Calculated properties

compound  system  method  remark  segregation energy from a substitutional site in bulk RuAl (negative if bound) (most stable site) [eV]
metastable RuAl(110)/O-terminated α-quartz SiO2(0001) coincidence interface with Ni substituting for Ru  area per solute 1.26 nm², supercell with 10:6 surface cells, rotation angle 0°, in-plane strains in SiO2 of 1.1% and -1%  RPBE  not checked against measurements; an idealized interface, with no sites tried inside the SiO2; the partner has distorted; the clean interface may be only metastable; the host has moments that may be an artifact; the interface was relaxed in a higher electronic state; the solute relaxes over 1 Å off that site  -0.48